DFT results

Compound & Space group & System & Theory & Remark & Result \\
\hline
Cl on Zr's site in free-standing monolayer ZrNCl (β) & - & - & rev-vdW-DF2 & the same atoms are lower as another defect; an unsure charge correction; such values missed their lab check & (2+/+) charge transition level above the VBM -0.35 eV; (2+/+) charge transition level below the CBM 2.26 eV; absolute (+2/+1) transition level (vacuum level = 0) -7.23 eV \\
I on Se's site in free-standing monolayer 2H-WSe2 & - & - & r2SCAN+rVV10 with spin–orbit coupling & such values missed their lab check & (+/0) charge transition level above the VBM 0.83 eV; (+/0) charge transition level below the CBM 0.58 eV; absolute (+1/0) transition level (vacuum level = 0) -4.26 eV; (0/−) charge transition level above the VBM 1.62 eV; (0/−) charge transition level below the CBM -0.20 eV; absolute (0/-1) transition level (vacuum level = 0) -3.47 eV \\
2H-molybdenum(IV) sulfide & - & Au-for-Mo substitution & hybrid DFT (HSE06) & spin-orbit coupling matters here, and is left out; less sure for a partly filled d or f shell; a charge may not be stable; a lower state may be missing & (−/2−) charge transition level above the VBM 1.28 eV; (−/2−) charge transition level below the CBM 0.17 eV \\
added Co atom in a-SiO2 & - & mean over the most stable site of each cell & DFT (r2SCAN) & not checked against measurements; a learned potential made the glass & (2+/+) charge transition level above the VBM 1.88 eV; (+/0) charge transition level above the VBM 3.89 eV; (0/−) charge transition level above the VBM 4.77 eV \\
4H-carborundum & - & F-for-C substitution next to antisite C on the Si sublattice, lowest-energy configuration for each charge state & DD-r2SCAN & not checked against measurements & (2+/+) charge transition level above the VBM 1.82 eV; pressure coefficient of the (+2/+1) charge transition level with respect to the valence band edge 8 meV/GPa; pressure derivative of the (+2/+1) level depth below the conduction-band minimum -5 meV/GPa \\
α-aluminium oxide & - & W-for-Al substitution & DD-RSH-CAM & spin-orbit coupling matters here, and is left out; less sure for a partly filled d or f shell; the host's gap may be too wide & (0/−) charge transition level above the VBM 8.54 eV; (0/−) charge transition level below the CBM 1.44 eV; (−/2−) charge transition level above the VBM 8.99 eV; (−/2−) charge transition level below the CBM 0.99 eV \\
alpha-Ga2O3 & R-3c & As on O's site & G0W0@r2SCAN + r2SCAN relaxation energies & an unsure finite-size correction; the host's gap may be too narrow; not converged with the cell's size; not checked against measurements & (5+/4+) charge transition level above the VBM 2.60 eV; (4+/3+) charge transition level above the VBM 2.73 eV; (3+/+) charge transition level above the VBM 3.00 eV \\
extra Sn atom on the surface of free-standing puckered monolayer SnSe & - & - & r2SCAN+rVV10 & an unsure charge correction; such values missed their lab check & (−/2−) charge transition level above the VBM 1.43 eV; (−/2−) charge transition level below the CBM -0.05 eV; absolute (-1/-2) transition level (vacuum level = 0) -3.22 eV \\
added Al atom in a-SiO2 & - & mean over the most stable site of each cell & HSE06 on r2SCAN geometries & not checked against measurements; a learned potential made the glass & (3+/+) charge transition level above the VBM 2.44 eV; (+/0) charge transition level above the VBM 5.02 eV \\
wurtzite gallium(III) nitride & - & interstitial O, net magnetization 1 μB (q = +1), 0 μB (q = 0) & DFT (r2SCAN) & the same atoms are lower as another defect; this method missed its lab check & (+/0) charge transition level above the VBM 0.63 eV; (+/0) charge transition level below the CBM 1.73 eV \\
Au_Mo in free-standing monolayer 2H-MoTe2 & - & - & r2SCAN+rVV10 with spin–orbit coupling & such values missed their lab check & (2+/+) charge transition level above the VBM -0.55 eV; (2+/+) charge transition level below the CBM 1.59 eV; absolute (+2/+1) transition level (vacuum level = 0) -5.50 eV; (+/0) charge transition level above the VBM 0.01 eV; (+/0) charge transition level below the CBM 1.03 eV; absolute (+1/0) transition level (vacuum level = 0) -4.94 eV \\
HfSiO4 & I41/amd & Y on Hf's site, in its lowest form at each charge & HSEsol & not checked against measurements & (0/−) charge transition level above the VBM 0.27 eV; pressure coefficient of the (0/-1) charge transition level with respect to the valence band edge -4 meV/GPa; pressure derivative of the (0/-1) level depth below the conduction-band minimum 27 meV/GPa \\
low quartz (silicon dioxide) & - & Cu-for-Si substitution & r2SCAN with HSE06 band edges & less sure for a partly filled d or f shell; the host's gap may be too narrow; this method missed its lab check & (0/−) charge transition level above the VBM 2.51 eV; (0/−) charge transition level below the CBM 5.28 eV \\
tetraboron carbide & No. 8 & interstitial Al & r2SCAN with HSE06 band edges & a lower state may be missing; the host's gap may be too narrow & (+/−) charge transition level above the VBM 2.64 eV; (+/−) charge transition level below the CBM 1.16 eV; (−/2−) charge transition level above the VBM 3.31 eV; (−/2−) charge transition level below the CBM 0.48 eV \\
(OH)_S defect in isolated 1L 1T-ZrS2 & - & - & r2SCAN+rVV10 with spin–orbit coupling & depends on the cell's size; such values missed their lab check & (0/−) charge transition level above the VBM 1.93 eV; (0/−) charge transition level below the CBM -0.44 eV; absolute (0/-1) transition level (vacuum level = 0) -4.83 eV \\
rutile stannic oxide & No. 136 & C-for-Sn substitution & r2SCAN with HSE06 band edges & the host's gap may be too narrow; the carriers probably lie mostly on the host's atoms & (+/0) charge transition level above the VBM 1.30 eV; (+/0) charge transition level below the CBM 1.55 eV \\